Simulation summary

Formula & Case & Functional & Remark & Desorption energy (E$_{des}$) of the etch product [eV] \\
\hline
fluorinated monoclinic ZrO2(-111), with 18.0 F per nm² & reaction Zr(NMe2)4* → Zr vacancy + Zr(NMe2)4(g) at a top Zr atom (originally bonded to 6 F; already out on the surface, 6.4 Å from its lattice site), in a rebuilt form of the surface, 1.33 nm² cell & HSE06-D3(BJ)//r2SCAN+rVV10 & not checked against measurements; includes a rearrangement of the surface; the surface has many rebuilt forms, and lower ones may exist; the surface is metastable, as it has a lower form & 3.39 \\
α-AlF$_{3}$(01$\bar{1}$2) with one extra AlF$_{3}$ formula unit & reaction Al(CH3COO)3* → Al(CH3COO)3(g) at the added Al atom (originally bonded to 5 F), surface unit cell of 1.92 nm² & RPBE//r2SCAN+rVV10 & not checked against measurements; a state is an ion pair, not a neutral adsorbed molecule; a state may be metastable & 1.77 \\
beta-ZrF$_{4}$ (100) & reaction Zr(OiPr)* + 3 F* → Zr vacancy + ZrF3(OiPr)(g) at a top Zr atom (originally bonded to 6 F), surface unit cell of 1.54 nm² & HSE06-D3(BJ)//r2SCAN+rVV10 & not checked against measurements & 3.64 \\